Simulation summary

HSE06 hybrid DFT gives MgPb2SSe2 (Cmc2_1) a calculated E_gap of 1.56 eV.
HSE06 hybrid DFT predicts that Ta2IrO6 (P-3m1) has a calculated E_gap of 0.00 eV.